Simulation summary

formula  case  method  remark  surface formation energy [J m⁻²]
sulvanite-type NbCu3Se4  (1 0 0) surface  r²SCAN  may be polar  0.63